First-principles data

formula  space group  functional  remark  ΔH_mix relative to Sn2SiGeO8 (Pmmm) and Zr2SiGeO8 (Pmmm) [meV atom⁻¹]
ZrSnSiGeO8  Pmmm  PW91  doubtful: it includes the strain energy of another functional's geometry  0.553